HP1-silicon disulfide
functional: GW (G0W0@r2SCAN)
calculated smallest direct gap: 5.263 eV

ordered In0.4Ga0.6P0.8As0.2 (space group Cm, #8), +1% axial strain in the [100] direction
functional: DFT-PBEsol
calculated smallest direct gap: 0.697 eV

ordered Ge0.75Sn0.25Se0.5Te0.5 (space group P4mm, #99), +0.8% axial strain in the [110] direction
functional: hybrid DFT (HSE06)
calculated smallest direct gap: 0.652 eV
energy relative to the unstrained cell: 0.650 meV/atom
uniaxial stress, positive in tension: 1.071 GPa

ordered Ga0.8Al0.2Sb (space group Cm, #8), +0.8% (11-20) biaxial strain
functional: DFT-PBEsol
remark: doubtful: the gap is so narrow that the bands may be crossed or inverted
calculated smallest direct gap: 0.032 eV
lab value: Ga0.8Al0.2Sb (alloy, F-43m): band gap 0.94 eV (300 K, cast ingot, p-type 8.6e17 to 2.8e18 cm-3, optical)

AlH6KRu (space group P312, #149)
functional: evGW0@PBEsol
calculated smallest direct gap: 3.620 eV

ordered RbTa0.75Nb0.25O3 (space group Im-3m, #229), with the lattice vectors of K4Ta3NbO12
functional: hybrid DFT (HSE06)
calculated smallest direct gap: 3.335 eV

NaP3O8 (space group C2/m), -1% uniaxial strain along [001]
functional: DFT-PBEsol
calculated smallest direct gap: 4.587 eV

B2O9S2 (space group C2, #5), +1.5% (001) biaxial strain
functional: HSE06+D3
calculated smallest direct gap: 9.404 eV
hole mass (harmonic mean over directions): 2.593 m_e
energy relative to the unstrained cell: 2.167 meV/atom
mean in-plane stress, positive in tension: 2.514 GPa

bismuth oxyfluoride (space group R-3m, #166)
functional: GW (G0W0@PBE)
calculated smallest direct gap: 3.867 eV
lab value: BiOF (matlockite (PbFCl) type, P4/nmm): band gap 3.6 eV

La7YO12 (space group Pm), at 6 GPa
functional: hybrid DFT (HSE06)
calculated smallest direct gap: 4.001 eV
median energy of the optical transitions: 10.03 eV

CaPbS3Zn (space group Cmcm, #63)
functional: DFT (r2SCAN)
calculated smallest direct gap: 2.501 eV

S3Se7Sn2Zr3 (space group P3m1, #156)
functional: hybrid DFT (HSE06)
calculated smallest direct gap: 1.660 eV

C20H12Br2N4O4 (space group Cc, #9)
functional: HSE06+D3(BJ)
calculated smallest direct gap: 2.296 eV

ordered AgIn0.5Al0.5S0.5Se1.5 (space group P1, #1)
functional: SCAN
calculated smallest direct gap: 1.093 eV

C6Cl4S4 (space group P21/c)
functional: HSE06+D3(BJ)
calculated smallest direct gap: 2.037 eV
hole mass (harmonic mean over directions): 2.757 m_e

C10H6Al2F4N4 (space group C2/m)
functional: DFT (LDA)
calculated smallest direct gap: 3.702 eV

carbon subsulfide (space group Cmce, #64), +1.5% [100]/[010] shear strain
functional: PBE0
calculated smallest direct gap: 3.624 eV

Al4As3B2Sb3 (space group P3m1, #156)
functional: HSEsol
calculated smallest direct gap: 0.629 eV

O3Pt5S5 (space group Cm, #8)
functional: hybrid DFT (HSE06)
calculated smallest direct gap: 1.054 eV

SbSeTl (space group Cm, #8)
functional: SCAN0
calculated smallest direct gap: 1.333 eV

Ag2SSe3SiZn (space group Cm, #8), (001) in-plane biaxial strain of +2.4%, no out-of-plane cell relaxation
functional: B3LYP
calculated smallest direct gap: 2.077 eV

indium vanadate (space group Cmcm, #63)
functional: hybrid DFT (HSE06)
calculated smallest direct gap: 4.840 eV
shear modulus (Hill average): 46.33 GPa
Young's modulus (Hill average): 118.7 GPa
Poisson's ratio (Hill average): 0.281
longitudinal speed of sound in a polycrystal: 5.707 km/s
transverse speed of sound in a polycrystal: 3.150 km/s

InAl3P4 (space group Amm2), +1% biaxial strain in the (100) plane
functional: hybrid DFT (HSE06)
calculated smallest direct gap: 2.144 eV

alpha-indium(III) telluride
functional: HSE06+D3(BJ)
remark: doubtful: the gap is so narrow that the bands may be crossed or inverted
calculated smallest direct gap: 0.130 eV
lab value: In2Te3 (α, F-43m): band gap 1.2 eV (0 K)